First-principles data

Task: estimate the PET-OMat-S (machine-learned potential) result for BaFe2Al9 (space group P6/mmm, hexagonal).
Answer: atomic volume 18.4 Å^3/atom

Task: estimate the PBEsol result for Ga4AlP2As3 (space group I-4m2).
Answer: atomic volume 21.6 Å^3/atom